Calculated properties

According to r²SCAN with HSE06's shift, amorphous Sn25.7Zn9.2In1.8O63.3 (remark: a learned potential made the glass) has a refractive index at 633 nm of 2.083. According to DFT-HSE06, amorphous GeTeS (atomic ratio Ge:Te:S = 18:11.5:70.5) (remark: a learned potential made the glass) has a calculated gap without tail states of 2.65 eV. At the DFT-r2SCAN level, amorphous MoB (atomic ratio Mo:B = 62:38) (remark: a learned potential made the glass) shows a density of 8.673 g/cm³, a mean coordination of 11.4, a mean bond length of 2.585 Å and a formation energy of -0.0748 eV/atom. According to DFT-r2SCAN, amorphous AsSbS (atomic ratio As:Sb:S = 7:38:55) (remark: a learned potential made the glass) has a static dielectric constant of 22.0. According to r²SCAN with HSE06's shift, amorphous Si77Mg23 oxynitride with 38% N (remark: a learned potential made the glass) has a calculated Tauc gap of 5.13 eV and a refractive index at 633 nm of 1.739. According to r²SCAN+rVV10, amorphous Ti21.2Nb8.5Ta1.9O68.4 (remark: a learned potential made the glass) has a density of 4.360 g/cm³, a Young's modulus of 95.4 GPa, a mean coordination of the cations of 5.54, a mean bond length of 1.942 Å and a formation energy of -3.13 eV/atom. At the r²SCAN+rVV10 level, amorphous GeSbTeS (atomic ratio Ge:Sb:Te:S = 20:20:38:22) (remark: a learned potential made the glass) shows a density of 4.965 g/cm³, a Young's modulus of 20.9 GPa, a mean coordination of 2.63, a mean bond length of 2.615 Å and a formation energy of -0.0629 eV/atom. According to r²SCAN+rVV10, amorphous Sn28.6Mg7.1O64.3 (remark: a learned potential made the glass) has a density of 6.049 g/cm³, a Young's modulus of 122 GPa, a mean coordination of the cations of 5.67, a mean bond length of 2.059 Å and a formation energy of -1.92 eV/atom. According to r²SCAN with HSE06's shift, amorphous Hf–Y–O–N (31.7 at.% Hf, 2.8 at.% Y, 61.6 at.% O and 3.9 at.% N) (remark: a learned potential made the glass) has a calculated Tauc gap of 4.53 eV and a refractive index at 633 nm of 2.154. At the r²SCAN with HSE06's shift level, amorphous La37.6Hf2O60.4 (remark: a learned potential made the glass) shows a calculated Tauc gap of 4.84 eV and a refractive index at 633 nm of 2.100. According to r²SCAN+rVV10, amorphous Zr22.7W8O69.3 (remark: a learned potential made the glass) has a density of 5.796 g/cm³, a Young's modulus of 103 GPa, a mean coordination of the cations of 6.21, a mean bond length of 2.070 Å and a formation energy of -3.21 eV/atom. According to r²SCAN+rVV10, amorphous La89Si11 oxide (remark: a learned potential made the glass) has a density of 5.993 g/cm³, a Young's modulus of 76.4 GPa, a mean coordination of the cations of 6.27, a mean bond length of 2.410 Å and a formation energy of -3.62 eV/atom. According to DFT-HSE06, amorphous Si–Y–Al–O–N (22.8 at.% Si, 11.6 at.% Y, 5.6 at.% Al, 37.2 at.% O and 22.8 at.% N) (remark: a learned potential made the glass) has a calculated gap with tail states of 4.42 eV. According to r²SCAN+rVV10, amorphous Ge41As20Te39 (remark: a learned potential made the glass) has a density of 5.333 g/cm³, a Young's modulus of 30.9 GPa, a mean coordination of 3.03, a mean bond length of 2.601 Å and a formation energy of 0.0759 eV/atom. At the r²SCAN with HSE06's shift level, amorphous GeSbSe (atomic ratio Ge:Sb:Se = 47:19:34) (remark: a learned potential made the glass; this method failed a lab check: Tauc gap, between like materials) shows a calculated Tauc gap of 0.480 eV. At the r²SCAN with HSE06's shift level, amorphous Sn75Hf25 oxide (remark: a learned potential made the glass) shows a calculated Tauc gap of 2.95 eV and a refractive index at 633 nm of 2.060.